DFT results

r²SCAN gives Ag2 In3 Mg1 [P-4m2, tetragonal] (spin-orbit: if heavy) a logarithmic mean energy of the phonons that couple in r2SCAN, with any correction for spin-orbit coupling of 9.6 meV, a London penetration depth without defects in r2SCAN, with any correction for spin-orbit coupling of 33 nm, a coherence length without defects of 4416 nm and a product of λ and the phonons' mean square energy in r2SCAN, with any correction for spin-orbit coupling of 65 meV². r²SCAN predicts that La1 Ni2 Si2 [P4/nmm, tetragonal] (spin-orbit: if heavy) has a logarithmic mean energy of the phonons that couple in r2SCAN, with any correction for spin-orbit coupling of 17.7 meV, a London penetration depth without defects in r2SCAN, with any correction for spin-orbit coupling of 56 nm, a coherence length without defects in r2SCAN, with any correction for spin-orbit coupling of 257 nm, a spread of the superconducting gap over the Fermi surface in r2SCAN, with any correction for spin-orbit coupling of 28 % and a product of λ and the phonons' mean square energy in r2SCAN, with any correction for spin-orbit coupling of 262 meV². r²SCAN predicts that Al1 Ga3 Sr3 [Imm2, orthorhombic] (spin-orbit: if heavy) has a logarithmic mean energy of the phonons that couple in r2SCAN, with any correction for spin-orbit coupling of 13.3 meV, a London penetration depth without defects in r2SCAN, with any correction for spin-orbit coupling of 91 nm, a coherence length without defects in r2SCAN, with any correction for spin-orbit coupling of 308 nm, a spread of the superconducting gap over the Fermi surface in r2SCAN, with any correction for spin-orbit coupling of 99 % and a product of λ and the phonons' mean square energy in r2SCAN, with any correction for spin-orbit coupling of 163 meV². r²SCAN gives NdRu2B2 [Fddd] (spin-orbit: if heavy) a logarithmic mean energy of the phonons that couple in r2SCAN, with any correction for spin-orbit coupling of 19.5 meV, a London penetration depth without defects of 84 nm, a coherence length without defects in r2SCAN, with any correction for spin-orbit coupling of 316 nm, a spread of the superconducting gap over the Fermi surface in r2SCAN, with any correction for spin-orbit coupling of 82 % and a product of λ and the phonons' mean square energy in r2SCAN, with any correction for spin-orbit coupling of 507 meV². r²SCAN gives B1 N3 Zr4 [R-3m, rhombohedral] (spin-orbit: if heavy) a logarithmic mean energy of the phonons that couple in r2SCAN, with any correction for spin-orbit coupling of 27.7 meV, a London penetration depth without defects in r2SCAN, with any correction for spin-orbit coupling of 53 nm, a coherence length without defects in r2SCAN, with any correction for spin-orbit coupling of 49 nm, a spread of the superconducting gap over the Fermi surface in r2SCAN, with any correction for spin-orbit coupling of 77 % and a product of λ and the phonons' mean square energy in r2SCAN, with any correction for spin-orbit coupling of 1039 meV². r²SCAN predicts that Ga3 Mg1 Y1 [I-4m2, tetragonal] (spin-orbit: if heavy) has a logarithmic mean energy of the phonons that couple in r2SCAN, with any correction for spin-orbit coupling of 12.0 meV, a London penetration depth without defects in r2SCAN, with any correction for spin-orbit coupling of 52 nm, a coherence length without defects in r2SCAN, with any correction for spin-orbit coupling of 131 nm, a spread of the superconducting gap over the Fermi surface in r2SCAN, with any correction for spin-orbit coupling of 37 %, a product of λ and the phonons' mean square energy in r2SCAN, with any correction for spin-orbit coupling of 167 meV² and a thermodynamic critical field at 0 K of 37 mT. r²SCAN gives Ga5 Ti4 Zn1 [P4/m, tetragonal] (spin-orbit: if heavy) a logarithmic mean energy of the phonons that couple in r2SCAN, with any correction for spin-orbit coupling of 21.1 meV and a product of λ and the phonons' mean square energy in r2SCAN, with any correction for spin-orbit coupling of 158 meV². r²SCAN predicts that C1 O1 Ti4 [I-4m2, tetragonal] (spin-orbit: if heavy) has a logarithmic mean energy of the phonons that couple in r2SCAN, with any correction for spin-orbit coupling of 21.9 meV, a London penetration depth without defects in r2SCAN, with any correction for spin-orbit coupling of 88 nm, a coherence length without defects in r2SCAN, with any correction for spin-orbit coupling of 153 nm, a spread of the superconducting gap over the Fermi surface in r2SCAN, with any correction for spin-orbit coupling of 48 % and a product of λ and the phonons' mean square energy in r2SCAN, with any correction for spin-orbit coupling of 597 meV². r²SCAN predicts that N3 Sc2 Ti1 [Immm, orthorhombic] (spin-orbit: if heavy) has a logarithmic mean energy of the phonons that couple in r2SCAN, with any correction for spin-orbit coupling of 40.2 meV, a London penetration depth without defects in r2SCAN, with any correction for spin-orbit coupling of 47 nm, a coherence length without defects in r2SCAN, with any correction for spin-orbit coupling of 933 nm and a product of λ and the phonons' mean square energy in r2SCAN, with any correction for spin-orbit coupling of 889 meV². r²SCAN gives La6 Si2 Zn1 [Ama2, orthorhombic] (spin-orbit: if heavy) a logarithmic mean energy of the phonons that couple in r2SCAN, with any correction for spin-orbit coupling of 7.2 meV, a London penetration depth without defects in r2SCAN, with any correction for spin-orbit coupling of 158 nm, a coherence length without defects in r2SCAN, with any correction for spin-orbit coupling of 13 nm, a spread of the superconducting gap over the Fermi surface in r2SCAN, with any correction for spin-orbit coupling of 18 %, a product of λ and the phonons' mean square energy in r2SCAN, with any correction for spin-orbit coupling of 126 meV² and a thermodynamic critical field at 0 K of 116 mT. r²SCAN predicts that Li3 O8 Sc5 [P-4m2, tetragonal] (spin-orbit: if heavy) has a logarithmic mean energy of the phonons that couple in r2SCAN, with any correction for spin-orbit coupling of 37.1 meV, a London penetration depth without defects in r2SCAN, with any correction for spin-orbit coupling of 66 nm, a coherence length without defects in r2SCAN, with any correction for spin-orbit coupling of 1282 nm, a product of λ and the phonons' mean square energy in r2SCAN, with any correction for spin-orbit coupling of 664 meV² and a thermodynamic critical field at 0 K of 3 mT. r²SCAN gives C16 Zr2Ni [I4/mcm, tetragonal] (spin-orbit: if heavy) a logarithmic mean energy of the phonons that couple in r2SCAN, with any correction for spin-orbit coupling of 12.1 meV, a London penetration depth without defects in r2SCAN, with any correction for spin-orbit coupling of 86 nm, a coherence length without defects in r2SCAN, with any correction for spin-orbit coupling of 39 nm, a spread of the superconducting gap over the Fermi surface in r2SCAN, with any correction for spin-orbit coupling of 41 % and a product of λ and the phonons' mean square energy in r2SCAN, with any correction for spin-orbit coupling of 184 meV².